DFT results

cubic Ga5MgO8 (F-43m, #216) was studied in MS2 (remark: doubtful: it includes the strain energy of another functional's geometry), where its E_f equals -1.93 eV per atom.
Within v2-sregTM, a neutral phosphorus vacancy (site 4 of 6) in trigonal Al2InP3 (P3m1, #156) (supercell of 48 atoms) (remark: doubtful: the moment doesn't fit the electron count, so bands are partly filled on this k-mesh) is found to have a net spin magnetisation per cell of 0.588 μB and a max. atomic spin moment ms of 0.065 μB.